formula & space group & case & functional & volume [Å³/atom] \\
\hline
ordered Sn$_{0.5}$Ge$_{0.5}$O$_2$ & Pbcn, orthorhombic & - & r2SCAN+rVV10 & 10 \\
Zn$_3$CoTe$_5$ & Pm, monoclinic & - & r2SCAN+rVV10 & 26 \\
K$_4$BN$_2$Cl & P2$_1$, monoclinic & - & DFT (r2SCAN) & 23 \\
cubic Ca2Sn & Fm-3m & - & DFT (r2SCAN) & 36 \\
Lu$_3$O$_4$ & P2$_1$/c, monoclinic & - & DFT (r2SCAN) & 15 \\
YScS3 & Pnma & - & DFT (r2SCAN) & 21 \\
Ba$_2$Ag$_4$O$_3$ & R$\bar{3}$m, rhombohedral & - & DFT (r2SCAN) & 21 \\
TiMoN$_2$ & P6$_3$/mmc, hexagonal & - & DFT (r2SCAN) & 10 \\
BaLaMnF$_7$ & P2$_1$/c, monoclinic & - & hybrid DFT (HSE06) & 15 \\
Sr$_3$Fe$_2$O$_5$F$_2$ & I4/mmm, tetragonal & - & DFT (r2SCAN) & 13 \\
ScGaO & P2/c, monoclinic & no spin & DFT (r2SCAN) & 14 \\
PoTeSe & P-3m1 & - & rev-vdW-DF2 & 32 \\
Mg$_7$VO$_8$ & P4/mmm, tetragonal & - & r2SCAN+U & 9 \\
Hf$_4$MnCo$_3$ & Im$\bar{3}$m, cubic & - & r2SCAN+rVV10 & 16 \\
ScIrS$_3$ & P$\bar{1}$, triclinic & - & r2SCAN+rVV10 & 19 \\
YCu3Sb2 & P-3m1 & no spin & r2SCAN+rVV10 & 19 \\